* clean Cu2O(111) surface, N atom (bonded to 2 C and Hf, and to Cu of the surface; one of 2 alike) of intact adsorbed HfCp(NMe2)3, coverage 0.81 × 10¹⁴ cm⁻²: PBEsol ΔSCF on r2SCAN+rVV10 geometries (remark: its lab check passed, but had no case like this; another termination may be more stable; the surface is metastable, as it has a lower form; partly dissociated, with a bond stretched by over 18%) N 1s core ionization energy (relative to the vacuum level of the surface with no adsorbate, calibrated using one experimental peak) 403.41 eV
* rutile GeO2 (P42/mnm) with Sb on 2.08% of the Ge sites (7.5×10²⁰ cm⁻³), periodic array of neutral dopants, at the undoped r2SCAN lattice, no spin-orbit coupling: r2SCAN meta-GGA (remark: not checked against measurements) doped-to-undoped band velocity ratio at the Fermi surface, corrected for supercell band folding 0.99, Bloch spectral weight of the unfolded band at the Fermi level E_F 96 %, Sb-derived fraction of the band at the Fermi level E_F 4.7 %, wavefunction weight of the undoped band on the replaced atom at k_F 1.2 %
* otherwise clean AlN(10-10), reaction OH* → O* + H* (decomposition of an adsorbed fragment; the group's H moves to a surface N atom that is three or more bonds from its site, and its O atom bonds to a surface Al atom that is two bonds from its site) at two bonded surface atoms (Al-OH and N-H), 1.23 nm² cell: RPBE//r2SCAN+rVV10 (remark: not checked against measurements) E_rxn 0.15 eV
* gaseous disilazane, Si atom (bonded to 3 H and N; one of 2 alike), isolated, in vacuum: all-electron r2SCAN ΔSCF on r2SCAN+rVV10 geometries shift in Si 2p3/2 core ionisation energy relative to silicon attached to 4 H in SiH4 gas -0.08 eV
* amorphous indium gallium oxide with an atomic In:Ga ratio of 1:1, O atom (bonded to 4 In; 2.85 Å from the defect) at an O vacancy holding one H (charge -1; as H on metal; the missing O was bonded to 3 In and 1 Ga; nearest metals Ga at 1.9 Å, In at 2.4 Å, In at 2.6 Å, In at 2.7 Å and In at 3.1 Å): r2SCAN meta-GGA (remark: not checked against measurements; a learned potential made the glass; it may ionize in a larger cell; metals trap two of the electrons, and in HSE06 such forms are almost never as stable as charge +1; includes a lasting rearrangement of the glass; without the cell's charged background, about 0.2 eV higher per unit of positive charge; with the core hole its sign may differ) initial-state O 1s core-level binding energy shift relative to the O average in the defect-free film 0.34 eV, change in the atom's initial-state O 1s binding energy on introducing the defect 0.16 eV
* O vacancy near the SiO2 interface on the polar faces of 4H-SiC (model 3), 0.8 Å inside the amorphous SiO2 layer from interface 1, which it forms with the Si face ((0001)) of 4H-SiC: TASK (remark: one site in one model; a metastable level in HSE06; the same calculation in HSE06 missed its lab check) E_t − E_v (+2/+1), 4H-SiC 0.23 eV
* substitution equilibrium [TiO(OH)4]²⁻ + C3H6O3 ⇄ [TiO(C3H4O3)(OH)2]²⁻ + 2 H2O in aqueous medium, ligand, in any protonation state: L-lactate: PBE0-D3(BJ)/SMD//B3LYP-D4 with 12 explicit outer waters (remark: not checked against measurements, and ωB97M-V/SMD's mean absolute error on binding constants is 2.5 log units) decimal logarithm of the equilibrium constant K at 25 °C 12.0
* α-cristobalite SiO2(101) with 4.9 single silanols per nm², surface O atom (bonded to Si, and to Sb of the adsorbate; 0.3 Å below the adsorbate-free surface's top heavy atom) beside the adsorbed product of the step O-Sb(OEt)2* + H2S → O-Sb(OEt)(SH)* + EtOH (earlier: Sb(OEt)3 binds at O-H and loses OEt as EtOH), coverage 0.61 per nm²: HSE06 ΔSCF on r2SCAN+rVV10 geometries (remark: its lab check passed, but had no case like this; the product may have lower forms; less sure, as electrons probably drifted into a level that the hole pulls down) O 1s core ionization energy (relative to the vacuum level of the surface with no adsorbate, calibrated using one experimental peak) 537.05 eV, O 1s relative binding energy (substrate line set to zero) -0.91 eV
* a-Ga2O3, O atom (neighbours Ga at 1.79 Å (which has 4 O), Ga at 1.87 Å (5 O), Ga at 2.02 Å (4 O); 2.72 Å from the defect) at an O vacancy holding one H (charge 0; as H on metal; the missing O was bonded to 3 Ga; nearest metals Ga at 1.5 Å, Ga at 1.7 Å, Ga at 2.7 Å, Ga at 2.8 Å and Ga at 3.4 Å): r2SCAN meta-GGA (remark: not checked against measurements; a learned potential made the glass; this form is never the stable one in HSE06) ¹⁷O isotropic hyperfine coupling constant -50.3 MHz, principal ¹⁷O hyperfine coupling constant of smallest magnitude -40.9 MHz, intermediate-magnitude principal value of the ¹⁷O hyperfine tensor -41.0 MHz, principal ¹⁷O hyperfine coupling constant of largest magnitude -69.0 MHz
* AlIr (space group Pm-3m), vacancy-mediated ruthenium diffusion, starting from an Ru_Al–V_Al pair, whose minimum-energy arrangement puts Ru on the Ir sublattice: optB86b-vdW on r2SCAN geometries (remark: not checked against measurements; an upper bound; activation energies built on it missed their lab check) barrier to long-range 3D migration 1.90 eV, highest transition-state energy among the impurity hops, referenced to the ground-state impurity–vacancy complex 1.66 eV
* cubic La2O3 (space group Ia-3), Mg on La's site, on the 8a site with 6 O neighbours at a mean 2.45 Å: HSE06 hybrid DFT (remark: a further charge may be stable; not checked against measurements) max. stable charge state q 2 e, lowest stable charge state q -1 e
* 4H-CSi, aluminum at the silicon position neighboring oxygen at the carbon position, 4H polytype, charge 0, spin 1/2, on the hexagonal site of C and the quasi-cubic site of Si, about C1 symmetry, nucleus: Al with 1 O at 1.94 Å and 3 C at 1.95 to 1.97 Å, part of the defect, 3.31 Å from the atom with the most spin: r2SCAN on HSE06 geometries quadrupole coupling constant C_Q(²⁷Al) 16.5 MHz, site spin magnetisation (Voronoi-cell integration) 0.020 electrons
* N on Si's site with added H near the interface of SiO2 on Si(001) (model 3), 7.3 Å into the Si from interface 1: r2SCAN meta-GGA (remark: one site in one model; the passivant doesn't stay bonded at the defect; not checked against measurements) binding energy referenced to interstitial hydrogen 8.3 Å inside the silicon (positive when bound, Fermi level at the silicon valence band edge) 1.66 eV, binding energy relative to interstitial H at a depth of 8.3 Å in the Si (positive if bound) with the Fermi level at Si midgap 2.06 eV, energy cost of moving the bound H to an interstitial site 8.3 Å into the Si when the Fermi level lies at the Si conduction band minimum (CBM) 1.88 eV
* H-terminated Ge(110) (one H per surface Ge atom), etch step (*Ge)(*GeH)2GeH + HBr(g) → (*GeH)2GeHBr + *GeH (HBr breaking the Ge-Ge back bond), simulation box with 1.36 nm² in-plane area: r2SCAN+rVV10 equilibrium length of the product's new Ge-Br bond 2.35 Å, equilibrium length of the product's new Ge-H bond 1.54 Å
* zinc-blende ZnS (space group F-43m), Ni on Zn's site, net spin 2 μB at charge 0 and 1 μB at charge -1: DD-r2SCAN (remark: such values missed their lab check) E_rel (q = 0, from the q = -1 geometry) 0.26 eV, dimensionless Huang–Rhys coupling constant S for the defect relaxing in charge state 0 from its charge -1 geometry 11, effective phonon energy at charge 0, 0/-1 configuration coordinate 20 meV, E_rel (q = -1, from the q = 0 geometry) 0.26 eV, dimensionless Huang–Rhys coupling constant S for the defect relaxing in charge state -1 from its charge 0 geometry 10, effective phonon energy at charge -1, 0/-1 configuration coordinate 20 meV
* a-In–Ga–Zn–O with cation ratio In:Ga:Zn = 4:1:1, In atom (bonded to 6 O; 3.89 Å from the defect) at an O vacancy (charge 0; the missing O was bonded to 2 In, 1 Ga and 1 Zn; nearest metals Zn at 1.7 Å, Ga at 1.7 Å, In at 2.4 Å, In at 2.4 Å and Ga at 3.3 Å): HSE06 on r2SCAN geometries (remark: such values missed their lab check, which had only other elements; a learned potential made the glass) ¹¹⁵In quadrupolar coupling constant C_Q -185 MHz